Calculated properties

## *SiF$_{4}$ → *SiF$_{3}$ + *F on Mo(321) predosed with silicon to 16.2 atoms nm⁻², 1.11 nm² cell
RPBE//rev-vdW-DF2 results
transition-state energy relative to the gas-phase reactant: 1.59 eV